Calculated properties

r²SCAN run on PdAu2 (Immm), (051) surface finished: surface energy = 1.2 J/m2
r²SCAN run on monoclinic BaAg2GeSeS3 (Cm), (0 0 1) face (remark: may be polar) finished: surface energy = 0.7 J/m2
r²SCAN run on BiAl(AsO3)(BO3) (P1), (10-1) surface finished: surface energy = 0.7 J/m2
r2SCAN+D4 run on triclinic (C16H17ONSe)(C16H17O2N) (P1), (1 1 -1) face finished: surface energy = 0.1 J/m2
r²SCAN run on tetragonal strontium sulphate (I41/amd), (3 1 0) face finished: surface energy = 0.4 J/m2
r²SCAN run on orthorhombic W4BeB4 (Cmcm), (1 3 1) face finished: surface energy = 2.5 J/m2
r²SCAN run on triclinic Cs6Pb5InBr18 (P-1), (0 1 0) face (remark: perhaps lowered by a distortion) finished: surface energy = 0.1 J/m2
r²SCAN run on trigonal Pt2Ge (P-3), (11-21) face finished: surface energy = 1.3 J/m2
r²SCAN run on CaScHf2N4 (R-3m), (0001) surface finished: surface energy = 1.8 J/m2
r²SCAN run on rhombohedral Ti2Ta2AlC3 (R-3m), (0001) face finished: surface energy = 2.6 J/m2
r2SCAN+rVV10 run on triclinic PtGe5As2 (P-1), (1 0 -1) face finished: surface energy = 1.1 J/m2
r²SCAN run on Ca6RhCu3Zn2As6 (P-62m), (11-23) surface finished: surface energy = 0.9 J/m2
r²SCAN run on hexagonal HfBe2 (P6/mmm), (10-12) face finished: surface energy = 2.5 J/m2
PBEsol run on RhZnAl (I4mm), (105) surface finished: surface energy = 1.5 J/m2
r²SCAN run on cubic LiIrAl2 (Fm-3m), (2 2 1) face finished: surface energy = 1.5 J/m2
r²SCAN run on Ag5In5Sn2(SO4)12 (P2/m), (011) surface (remark: perhaps lowered by a distortion) finished: surface energy = 0.4 J/m2